SrAu2In (No. 166); r2SCAN; unscreened plasma energy of the conduction electrons 6.44 eV; minimum unscreened plasma energy over polarizations 4.19 eV; lowest bulk plasmon energy 8.47 eV; plasmonic figure of merit −ε′/ε″ at 633 nm 1.3; total solar absorptance of an opaque surface 32 %; light transmittance τv of a 10 nm layer 53 %
B2 AuCd; r2SCAN; unscreened plasma energy of the conduction electrons 9.15 eV; plasmonic figure of merit −ε′/ε″ at 633 nm 1.0; total solar absorptance of an opaque surface 16 %; light transmittance τv of a 10 nm layer 20 %; mean interband ε″ (800–2500 nm) 15
La2PdAl3 (No. 166); r2SCAN; unscreened plasma energy of the conduction electrons 4.32 eV; minimum unscreened plasma energy over polarizations 4.15 eV; lowest bulk plasmon energy 12.89 eV; plasmonic figure of merit −ε′/ε″ at 633 nm 0.27; total solar absorptance of an opaque surface 36 %; light transmittance τv of a 10 nm layer 20 %
Ca2La2RhPt2 (No. 12); r2SCAN; unscreened plasma energy of the conduction electrons 3.18 eV; minimum unscreened plasma energy over polarizations 2.96 eV; lowest bulk plasmon energy 10.41 eV; total solar absorptance of an opaque surface 48 %; light transmittance τv of a 10 nm layer 32 %; bandwidth of hyperbolic dispersion 0.00 eV
CaIr2B2 (No. 70); r2SCAN; unscreened plasma energy of the conduction electrons 2.50 eV; minimum unscreened plasma energy over polarizations 2.04 eV; lowest bulk plasmon energy 15.16 eV; total solar absorptance of an opaque surface 54 %; light transmittance τv of a 10 nm layer 32 %; bandwidth of hyperbolic dispersion 0.00 eV
SrCo4Al8 (No. 139); r2SCAN; unscreened plasma energy of the conduction electrons 3.64 eV; minimum unscreened plasma energy over polarizations 3.42 eV; lowest bulk plasmon energy 16.35 eV; total solar absorptance of an opaque surface 43 %; light transmittance τv of a 10 nm layer 28 %; bandwidth of hyperbolic dispersion 0.00 eV
Ba2Ag5In4 (No. 69); r2SCAN; unscreened plasma energy of the conduction electrons 3.44 eV; minimum unscreened plasma energy over polarizations 3.31 eV; lowest bulk plasmon energy 8.86 eV; plasmonic figure of merit −ε′/ε″ at 633 nm 0.44; total solar absorptance of an opaque surface 38 %; light transmittance τv of a 10 nm layer 27 %
CaMg5Sn6 (No. 12); r2SCAN; unscreened plasma energy of the conduction electrons 5.30 eV; minimum unscreened plasma energy over polarizations 2.14 eV; lowest bulk plasmon energy 12.67 eV; total solar absorptance of an opaque surface 33 %; light transmittance τv of a 10 nm layer 16 %; bandwidth of hyperbolic dispersion 0.65 eV
Ba6Au5 (No. 71); r2SCAN; unscreened plasma energy of the conduction electrons 3.21 eV; minimum unscreened plasma energy over polarizations 2.90 eV; lowest bulk plasmon energy 8.81 eV; plasmonic figure of merit −ε′/ε″ at 633 nm 0.47; total solar absorptance of an opaque surface 45 %; light transmittance τv of a 10 nm layer 56 %
YSiB (No. 187); r2SCAN; unscreened plasma energy of the conduction electrons 3.64 eV; minimum unscreened plasma energy over polarizations 3.53 eV; lowest bulk plasmon energy 17.29 eV; total solar absorptance of an opaque surface 45 %; light transmittance τv of a 10 nm layer 21 %; bandwidth of hyperbolic dispersion 0.00 eV
HfZr3 (Imm2); r2SCAN; unscreened plasma energy of the conduction electrons 3.95 eV; lowest bulk plasmon energy 8.09 eV; plasmonic figure of merit −ε′/ε″ at 633 nm 0.10; total solar absorptance of an opaque surface 38 %; light transmittance τv of a 10 nm layer 15 %; bandwidth of hyperbolic dispersion 0.00 eV
ScNiZnIn (No. 216); r2SCAN; unscreened plasma energy of the conduction electrons 4.25 eV; lowest bulk plasmon energy 13.44 eV; plasmonic figure of merit −ε′/ε″ at 633 nm 0.11; total solar absorptance of an opaque surface 46 %; light transmittance τv of a 10 nm layer 34 %; mean interband ε″ (800–2500 nm) 29
Ti2TaS6 (P-31m); r²SCAN+rVV10; unscreened plasma energy of the conduction electrons 2.89 eV; minimum unscreened plasma energy over polarizations 1.16 eV; lowest bulk plasmon energy 0.76 eV; energy width of the transparent range above the plasmon 0.00 eV; total solar absorptance of an opaque surface 63 %; light transmittance τv of a 10 nm layer 39 %
NbRh4Al5 (No. 123); r2SCAN; unscreened plasma energy of the conduction electrons 4.03 eV; minimum unscreened plasma energy over polarizations 3.67 eV; lowest bulk plasmon energy 19.64 eV; plasmonic figure of merit −ε′/ε″ at 633 nm 0.13; total solar absorptance of an opaque surface 44 %; light transmittance τv of a 10 nm layer 30 %
Mg2Pd8P (No. 123); r2SCAN; unscreened plasma energy of the conduction electrons 4.50 eV; minimum unscreened plasma energy over polarizations 4.27 eV; plasmonic figure of merit −ε′/ε″ at 633 nm 0.31; total solar absorptance of an opaque surface 38 %; light transmittance τv of a 10 nm layer 23 %; bandwidth of hyperbolic dispersion 0.00 eV
SrAu3Sb (No. 63); r²SCAN+rVV10; unscreened plasma energy of the conduction electrons 2.98 eV; minimum unscreened plasma energy over polarizations 2.87 eV; lowest bulk plasmon energy 10.94 eV; plasmonic figure of merit −ε′/ε″ at 633 nm 0.51; total solar absorptance of an opaque surface 39 %; light transmittance τv of a 10 nm layer 35 %